Relaxed structures from a DFT study of these cases:
- acetic acid adsorbed on bare cubic TaN(100), distorted
- the reaction AcOH → C2H3O* + HO* (AcOH = acetic acid) on bare cubic TaN(100), distorted
- the reaction AcOH → OAc* + H* (by O-H scission, with the H going to the surface's N; AcOH = acetic acid) on bare cubic TaN(100), distorted
- the reaction AcOH → OAc* + H* (by O-H scission, on the surface's metal atoms; AcOH = acetic acid) on bare cubic TaN(100), distorted

They can include metastable forms and reference structures, such as a clean host or a free molecule. Learned potentials proposed many of the starting structures, and made any amorphous part.

A slab (C2H4N48O2Ta48), relaxed in r2SCAN+rVV10 with the first 32 atoms held:
104
Lattice="12.4087 0 0 0 12.4087 0 0 0 22.5" pbc="T T F"
N 0 0 6
N 3.102 0 6
N 6.204 0 6
N 9.306 0 6
Ta 1.551 1.551 6
Ta 4.653 1.551 6
Ta 7.755 1.551 6
Ta 10.858 1.551 6
N 0 3.102 6
N 3.102 3.102 6
N 6.204 3.102 6
N 9.306 3.102 6
Ta 1.551 4.653 6
Ta 4.653 4.653 6
Ta 7.755 4.653 6
Ta 10.858 4.653 6
N 0 6.204 6
N 3.102 6.204 6
N 6.204 6.204 6
N 9.306 6.204 6
Ta 1.551 7.755 6
Ta 4.653 7.755 6
Ta 7.755 7.755 6
Ta 10.858 7.755 6
N 0 9.306 6
N 3.102 9.306 6
N 6.204 9.306 6
N 9.306 9.306 6
Ta 1.551 10.858 6
Ta 4.653 10.858 6
Ta 7.755 10.858 6
Ta 10.858 10.858 6
N 10.888 7.556 8.036
Ta 2.945 0.013 8.112
N 4.634 1.392 8.146
N 10.79 1.367 8.108
N 7.799 1.745 8.106
Ta 3.238 3.123 8.123
N 1.54 4.496 8.101
N 7.807 4.485 8.113
N 4.661 4.827 8.128
N 10.875 4.863 8.088
Ta 2.957 6.207 8.12
N 4.662 7.582 8.124
N 1.551 7.929 8.096
N 7.794 7.938 8.098
Ta 3.248 9.29 8.121
N 1.567 10.693 8.141
N 7.801 10.668 8.103
N 4.627 11.03 8.145
N 10.791 11.041 8.102
Ta 0.078 0.007 8.217
Ta 6.338 0.002 8.186
Ta 9.075 0.003 8.157
N 1.558 1.733 8.154
Ta 6.121 3.106 8.232
Ta 9.51 3.126 8.151
Ta 12.267 3.109 8.227
Ta 6.368 6.204 8.19
Ta 9.141 6.223 8.162
Ta 6.117 9.312 8.223
Ta 9.526 9.272 8.171
Ta 12.256 9.292 8.229
Ta 0.161 6.233 8.318
Ta 10.971 1.464 10.227
Ta 7.649 1.635 10.223
Ta 4.783 1.669 10.242
Ta 4.787 4.549 10.229
Ta 7.644 4.577 10.223
Ta 10.906 4.56 10.192
Ta 7.633 7.836 10.215
Ta 4.782 7.868 10.225
Ta 4.781 10.752 10.241
Ta 7.642 10.772 10.219
Ta 10.977 10.938 10.221
Ta 1.421 10.971 10.238
N 3.093 0.003 10.345
Ta 1.421 1.431 10.251
Ta 1.49 4.779 10.327
N 3.188 6.205 10.291
N 9.258 6.197 10.336
Ta 1.485 7.63 10.335
N 3.126 9.313 10.349
N 3.126 3.101 10.357
N 9.335 3.067 10.431
Ta 10.886 7.782 10.373
N 9.301 9.354 10.383
N 9.271 12.407 10.355
N 6.174 0.006 10.54
N 6.196 6.203 10.537
N 0.056 9.321 10.515
N 0.041 3.086 10.561
N 12.249 6.176 10.551
N 6.227 3.103 10.911
N 6.221 9.313 10.915
N 12.382 12.406 10.929
H 10.817 7.888 12.154
O 1.618 5.079 12.422
O 1.636 7.326 12.413
C 1.64 6.205 13.009
C 1.65 6.223 14.503
H 0.64 6.465 14.841
H 1.936 5.253 14.901
H 2.311 7.009 14.864

A slab (C2H4N48O2Ta48), relaxed in r2SCAN+rVV10 with the first 32 atoms held:
104
Lattice="12.4087 0 0 0 12.4087 0 0 0 22.5" pbc="T T F"
N 0 0 6
N 3.102 0 6
N 6.204 0 6
N 9.306 0 6
Ta 1.551 1.551 6
Ta 4.653 1.551 6
Ta 7.755 1.551 6
Ta 10.858 1.551 6
N 0 3.102 6
N 3.102 3.102 6
N 6.204 3.102 6
N 9.306 3.102 6
Ta 1.551 4.653 6
Ta 4.653 4.653 6
Ta 7.755 4.653 6
Ta 10.858 4.653 6
N 0 6.204 6
N 3.102 6.204 6
N 6.204 6.204 6
N 9.306 6.204 6
Ta 1.551 7.755 6
Ta 4.653 7.755 6
Ta 7.755 7.755 6
Ta 10.858 7.755 6
N 0 9.306 6
N 3.102 9.306 6
N 6.204 9.306 6
N 9.306 9.306 6
Ta 1.551 10.858 6
Ta 4.653 10.858 6
Ta 7.755 10.858 6
Ta 10.858 10.858 6
N 1.387 7.853 8.035
Ta 2.953 0.006 8.105
N 10.823 1.377 8.101
N 1.562 1.744 8.138
N 7.806 1.725 8.108
Ta 3.251 3.115 8.113
Ta 9.539 3.119 8.149
N 7.823 4.453 8.104
N 1.598 4.603 8.131
N 4.658 4.835 8.114
N 10.833 4.85 8.113
Ta 3.031 6.361 8.149
N 4.798 7.628 8.125
N 10.854 7.56 8.103
N 7.79 7.949 8.107
Ta 3.149 9.142 8.146
Ta 9.526 9.303 8.144
N 1.569 10.674 8.137
N 7.809 10.667 8.109
N 4.594 10.93 8.128
N 10.799 11.065 8.104
Ta 0.093 0.005 8.221
N 4.641 1.368 8.152
Ta 6.127 3.09 8.217
Ta 12.269 3.139 8.179
Ta 6.391 6.203 8.204
Ta 9.107 6.213 8.152
Ta 12.232 9.309 8.202
Ta 6.344 12.383 8.191
Ta 9.092 12.401 8.157
Ta 6.133 9.298 8.309
Ta 0.098 6.18 8.401
Ta 1.427 1.425 10.233
Ta 10.974 1.449 10.212
Ta 7.636 1.628 10.222
Ta 4.788 1.661 10.246
Ta 4.81 4.526 10.219
Ta 7.654 4.549 10.218
Ta 11.009 4.726 10.24
Ta 7.657 7.779 10.225
Ta 10.977 7.764 10.224
Ta 4.738 10.739 10.228
Ta 7.641 10.815 10.223
Ta 1.411 10.991 10.239
Ta 10.978 10.957 10.219
N 3.09 0.009 10.345
N 9.351 3.088 10.347
N 3.226 6.113 10.262
N 3.067 9.392 10.316
N 9.265 0.007 10.374
N 3.132 3.083 10.35
N 9.289 6.196 10.354
Ta 1.634 7.703 10.382
Ta 4.71 7.819 10.362
N 9.345 9.319 10.361
N 0.023 3.088 10.464
Ta 1.52 4.741 10.474
N 6.205 6.186 10.541
N 0.033 9.332 10.534
N 6.157 12.398 10.542
N 12.39 6.283 10.762
N 6.258 9.313 10.808
N 12.385 0.014 10.943
N 6.241 3.086 10.933
O 3.89 7.767 12.342
O 1.655 4.656 12.415
C 2.611 7.688 12.376
H 2.248 3.977 12.754
C 1.992 7.604 13.726
H 1.476 6.64 13.786
H 1.221 8.375 13.825
H 2.726 7.693 14.53
